Formula; Space group; Case; Theory; Remark; Result
Ni₂PtSi₄; #166; -; HSE06; -; volume per atom 13.5 Å3/atom
CaS₃Ti; #221; -; SevenNet-l3i5 (machine-learned potential); -; "Hill shear modulus 26.12 GPa; Young's modulus E in the Hill approximation 70.96 GPa; elastic stiffness c11 141.3 GPa; elastic stiffness c12 54.74 GPa; elastic stiffness c44 18.40 GPa; polycrystalline Poisson's ratio ν (Hill average) 0.358"
Kr; #229; -; r2SCAN+D3(BJ); doubtful; harmonic average of the effective mass of holes over crystal directions 2.153 m_e
Al₂CoCuRu; #99; -; HSE06; -; mean density of states in a window of roughly ±0.2 eV centred on EF 0.483 states/eV per atom
BaO₆PbTi₂; #38; P = 5 GPa; r2SCAN; -; volume per atom 12.3 Å3/atom
BaO₈SrZr₃; #8; -; HSE06; -; average nearest-neighbor distance at the 3-coordinate Ba site 2.557 Å
Ba2AgSbO6; I4/m; -1.2% uniaxial strain along [001]; HSE06; doubtful: the k-points may have missed a band edge, or a crossing of bands; calculated E_gap 1.99 eV
Mo₂Ru₃; #156; +1.5% uniaxial strain parallel to [0001]; r2SCAN; -; "cell length a 2.735 Å; cell parameter along the c axis 22.42 Å; density 11.32 g cm⁻³; average nearest-neighbor distance ⟨dNN⟩ 2.700 Å; shortest Mo–neighbor distance in the first coordination shell 2.697 Å; distance from molybdenum to the furthest atom in its first coordination sphere 2.981 Å"
CuF₆Sb; #225; -; r2SCAN; -; volume per atom 16.3 Å3/atom
IrNi₂PtTi₂Zn₂; #115; -; SOGGA; -; ΔHf -0.57 eV/atom
β-oxygen (O); -; under biaxial strain of -1% in the (0001) plane; LDA; -; average electron effective mass 2.49 m_e
CoNi₄Pd₄; #139; -; SevenNet-0 (machine-learned potential); -; ΔHf 0.07 eV/atom
O₄Rb₄Si; #2; -; MACE-MPA-0 (machine-learned potential); -; volume per atom 20.9 Å3/atom
TeZr₂; #63; under biaxial strain of -3% in the (010) plane; r2SCAN; -; calculated E_gap 0.00 eV
MoCrGaC; P-3m1; -; rMGGAC; -; mean density of states in a window of roughly ±0.2 eV centred on EF 0.713 states/eV per atom
Se₂TlYb; #194; -; HSE06; -; "density 7.895 g cm⁻³; average nearest-neighbor distance ⟨dNN⟩ 2.949 Å; cell length a 4.085 Å; cell parameter along the c axis 15.58 Å; average nearest-neighbor distance at the 6-coordinate Tl site 3.324 Å"
CaS₂; #33; -; OFR2; -; calculated E_gap 2.18 eV
S₂SeTeZr₂; #26; -; rev-vdW-DF2; -; ΔHf -1.40 eV/atom
Co₂FeNi₉; #123; -; EAM (force field); without LO-TO splitting; ω_max(Γ) 317 1/cm
Mo₅Nb₃; #123; -; HSE06; -; calculated E_gap 0.00 eV
Cl₄In₂RbTl; #10; -; HSE06; -; calculated E_gap 2.71 eV
Ni₃Pt₅; #123; spin-paired calculation; vdW-DF2; -; calculated E_gap 0.00 eV
Br₆HfTi; #162; under biaxial strain of +1.5% in the (11-20) plane; rev-vdW-DF2; -; volume per atom 29.7 Å3/atom
C₃H₃BrN₂O₃; #11; -; MACE-MPA-0+D3(BJ) (machine-learned potential); -; volume per atom 13.2 Å3/atom